First-principles data

We ran r2SCAN on an In atom (bonded to 5 O; to 6 O without the defect; 2.08 Å from the defect) at an O vacancy with one H 2.7 Å away (charge -1; as H on metal; the missing O was bonded to 3 In and 1 Zn; the metals nearest to the vacant site are In at 1.5 Å, In at 2.1 Å, Zn at 2.2 Å, In at 2.4 Å and In at 3.7 Å) in amorphous indium-zinc oxide (2:1 In:Zn) (remark: such values missed their lab check, which had only other elements; a learned potential made the glass; it may ionize in a larger cell; metals trap two of the electrons, and in HSE06 such forms are almost never as stable as charge +1) and found that its ¹¹⁵In quadrupolar coupling constant C_Q is 158 MHz and its electric field gradient asymmetry parameter is 0.53.

We ran r2SCAN on an In atom (bonded to 5 O; to 6 O without the defect; 2.37 Å from the defect) at an O vacancy (charge +2; the missing O was bonded to 3 In and 1 Zn; nearest metals In at 2.2 Å, In at 2.4 Å, Zn at 2.7 Å, In at 2.7 Å and Zn at 2.9 Å) in amorphous In-Ga-Zn oxide (In:Ga:Zn = 3:1:1) (remark: such values missed their lab check, which had only other elements; a learned potential made the glass) and found that its ¹¹⁵In quadrupolar coupling constant C_Q is -122 MHz and its electric field gradient asymmetry parameter is 0.61.

When an In atom (bonded to 6 O; 3.84 Å from the defect) at an O vacancy (charge +2; the missing O was bonded to 2 In and 2 Zn; nearest metals Zn at 2.3 Å, In at 2.4 Å, In at 2.4 Å, Zn at 2.7 Å and In at 3.8 Å) in amorphous indium-zinc oxide (5:1 In:Zn) is calculated with LAK on r2SCAN geometries (remark: such values missed their lab check, which had only other elements; a learned potential made the glass), the ¹¹⁵In quadrupolar coupling constant C_Q is 180 MHz.